Computed values

amorphous hafnium tellurium oxide (Te/(Hf+Te) = 0.12)
functional: r2SCAN+rVV10
remark: a learned potential made the glass; this method failed its lab check; its conductivities tend to be low
κ at room temperature in the Allen-Feldman model: 0.779 W/m·K
thermal diffusivity D at room temperature: 0.320 mm²/s

a-Si0.37Al0.33La0.3Ox
functional: r2SCAN+rVV10
remark: a learned potential made the glass; this method failed its lab check; its conductivities tend to be low
κ at room temperature in the Allen-Feldman model: 0.720 W/m·K
thermal diffusivity D at room temperature: 0.353 mm²/s

amorphous Si28Ga10Se62
functional: r2SCAN+rVV10
remark: a learned potential made the glass; this method failed its lab check; its conductivities tend to be low
κ at room temperature in the Allen-Feldman model: 0.174 W/m·K
thermal diffusivity D at room temperature: 0.137 mm²/s

a-Se0.6As0.34In0.06
functional: r2SCAN+rVV10
remark: a learned potential made the glass; this method failed its lab check; its conductivities tend to be low
κ at room temperature in the Allen-Feldman model: 0.149 W/m·K
thermal diffusivity D at room temperature: 0.110 mm²/s

amorphous Hf50La39Al11 oxynitride with 13% N
functional: r2SCAN+rVV10
remark: a learned potential made the glass; this method failed its lab check; its conductivities tend to be low
κ at room temperature in the Allen-Feldman model: 0.753 W/m·K
thermal diffusivity D at room temperature: 0.330 mm²/s

amorphous hafnium aluminum zirconium silicon oxynitride (Hf0.6Al0.2Zr0.14Si0.06O0.778N0.748)
functional: r2SCAN+rVV10
remark: a learned potential made the glass; this method failed its lab check; its conductivities tend to be low
κ at room temperature in the Allen-Feldman model: 0.787 W/m·K
thermal diffusivity D at room temperature: 0.326 mm²/s

amorphous aluminum hafnium silicon oxynitride (Al0.58Hf0.27Si0.15O0.684N0.684)
functional: r2SCAN+rVV10
remark: a learned potential made the glass; this method failed its lab check; its conductivities tend to be low
κ at room temperature in the Allen-Feldman model: 0.878 W/m·K
thermal diffusivity D at room temperature: 0.379 mm²/s

amorphous La50Bi39Hf11 oxide
functional: r2SCAN+rVV10
remark: a learned potential made the glass; this method failed its lab check; its conductivities tend to be low
κ at room temperature in the Allen-Feldman model: 0.610 W/m·K
thermal diffusivity D at room temperature: 0.299 mm²/s